TaTiPtAl3 in P63mc
functional: PET-OMat-S (machine-learned potential)
formation energy from the elements: -0.62 eV/atom

Co2NiPt2 in Amm2
functional: PBEsol
remark: doubtful: it relaxed to a cell whose proportions differ from the given one's by over 8%
formation energy from the elements: -0.05 eV/atom

intermetallic YAg2Al2 in P4/nmm, tetragonal
functional: PBEsol
formation energy from the elements: -0.37 eV/atom

intermetallic Ba8Ir4Cu3Au in R3m, rhombohedral
functional: optPBE-vdW
remark: doubtful: it includes the strain energy of another functional's geometry
formation energy from the elements: -0.26 eV/atom

cotunnite-type ZrO2 in Pnma
functional: PBEsol
formation energy from the elements: -3.50 eV/atom
experimental value: ZrO2 (phase not stated): formation enthalpy = -1101.3 kJ/mol (298 K)

Pd4Co3CuO8 in R-3m
functional: PBEsol
formation energy from the elements: -0.81 eV/atom

VMo2Se5Te in Cm, monoclinic, freestanding sheet, thickness 1 layer
functional: r²SCAN+D3(BJ)
formation energy from the elements: -0.59 eV/atom

nickel rhodium sulfide NiRh2S4 in Fd-3m, cubic
functional: LDA
formation energy from the elements: -0.66 eV/atom